First-principles data

Q: What does DD-PBE0 on HSE06 geometries give for the F$_\text{O}$-Sr$_\text{Hf}$ associate in ferroelectric orthorhombic hafnium dioxide (charge 0, spin 1/2, on the O site with 3 Hf at a mean 2.10 Å, about C1 symmetry, nucleus: F with 2 Hf at 2.09 to 2.18 Å and 1 Sr at 2.44 Å, part of the defect, 3.4 Å from the atom with the most spin) (remark: this charge is never the stable one; the electron may be partly the host's own)?
A: The ¹⁹F isotropic hyperfine interaction A$_{iso}$ is -0.31 MHz, the ¹⁹F dipolar hyperfine coupling T (A∥ = A$_{iso}$ + 2T) is 1.27 MHz and the Voronoi atomic spin population ρ is 0.000 electrons.

Task: estimate the r2SCAN on HSE06 geometries result for the Al$_\text{Si}$-F$_\text{O}$ associate in hafnon (hafnium(IV) silicate) (charge -1, spin 1/2, about Cs symmetry, nucleus: F with 1 Al at 1.74 Å and 2 Hf at 2.23 to 2.35 Å, part of the defect, 2.23 Å from the atom with the most spin) (remark: this charge is never the stable one; in a test radical the isotropic part was over 25% off the all-electron value).
Answer: ¹⁹F isotropic hyperfine interaction A$_{iso}$ 15.4 MHz and ¹⁹F dipolar hyperfine coupling T (A∥ = A$_{iso}$ + 2T) 17.7 MHz

Task: estimate the PBEsol on HSE06 geometries result for F on O's site next to Ti on Hf's site in HfZrO4 in Pc (polar orthorhombic phase, Hf and Zr in alternate (001) planes, charge -1, spin 1, on the O site with 2 Hf and 1 Zr at a mean 2.11 Å, about C1 symmetry, nucleus: F with 1 Ti at 2.19 Å, 1 Hf at 2.23 Å, 1 Zr at 2.24 Å and 1 O at 2.47 Å, part of the defect, 2.19 Å from the atom with the most spin) (remark: in a test radical the isotropic part was over 25% off the all-electron value).
Answer: ¹⁹F isotropic hyperfine interaction A$_{iso}$ -5.42 MHz and ¹⁹F dipolar hyperfine coupling T (A∥ = A$_{iso}$ + 2T) -4.16 MHz